1. U3WN8 [Pm-3m]: r2SCAN orientationally averaged effective hole mass (harmonic average) 1.452 m₀